Simulation summary

[r2SCAN+rVV10] SiI₄ adsorbate on a distorted, bare cubic TaN(100) slab, intact molecule, surface coverage 0.65 nm^-2 (remark: partly dissociated, with a bond stretched by over 18%; the thin slab distorts; the surface is metastable, as it has a lower form; at best metastable, as a reacted form is lower in r2SCAN+rVV10): shortest interfacial I-Ta bond, adsorbate I to substrate Ta = 2.90 Å, shortest interfacial Si-N bond, adsorbate Si to substrate N = 1.82 Å, maximum adsorption-induced I–Si bond length change = 0.522 Å